Simulation summary

When Ga on the Al site adjacent to Ga on the Al site (Ga<sub>Al</sub>–Ga<sub>Al</sub>) in alpha-Al<sub>2</sub>O<sub>3</sub> [R-3c] (charge -1, spin 1/2, about C1 symmetry, nucleus: O with 2 Al at 1.80 to 1.89 Å and 1 Ga at 1.86 Å, 2.29 Å from the atom with the most spin) is calculated with HSE06 (remark: this charge is never the stable one), the ¹⁷O A-tensor eigenvalue of smallest magnitude is -65.7 MHz, the principal component of A(¹⁷O) with the second-largest magnitude is -65.9 MHz, the oxygen-17 hyperfine interaction tensor eigenvalue farthest from zero is -84.3 MHz and the core contribution to the ¹⁷O Fermi contact term is 3.65 MHz.
When Ir in an interstitial position (Ir<sub>i</sub>) in m-HfO<sub>2</sub> (charge 0, spin 1/2, about C1 symmetry, nucleus: O with 1 Ir at 2.08 Å and 3 Hf at 2.14 to 2.16 Å, 2.08 Å from the atom with the most spin) is calculated with HSE06 (remark: this charge is never the stable one), the ¹⁷O A-tensor eigenvalue of smallest magnitude is -2.05 MHz, the principal component of A(¹⁷O) with the second-largest magnitude is -2.91 MHz, the oxygen-17 hyperfine interaction tensor eigenvalue farthest from zero is -9.61 MHz and the core contribution to the ¹⁷O Fermi contact term is 0.68 MHz.
When F on O's site next to Nb on Zr's site in monoclinic ZrO2 [P21/c] (charge 0, spin 1, on the O site with 3 Zr at a mean 2.09 Å, about C1 symmetry, nucleus: O with 3 Zr at 2.13 to 2.23 Å and 1 Nb at 2.20 Å, 2.2 Å from the atom with the most spin) is calculated with HSE06, the ¹⁷O A-tensor eigenvalue of smallest magnitude is 1.45 MHz, the principal component of A(¹⁷O) with the second-largest magnitude is -2.21 MHz, the oxygen-17 hyperfine interaction tensor eigenvalue farthest from zero is 4.70 MHz and the core contribution to the ¹⁷O Fermi contact term is 1.32 MHz.